Calculated properties

Re transport along the Σ9 (221) symmetric [1-10]-tilt grain boundary in face-centered cubic Ir by r2SCAN meta-GGA (remark: this method missed its lab check) => energy of the substitutional Re above the most stable state of Re there 0.00 eV, energy of the pair of substitutional Re and a vacancy on Ir sites above the most stable state of Re there 1.33 eV, energy of the Re interstitial or interstitialcy above the most stable state of Re there 2.81 eV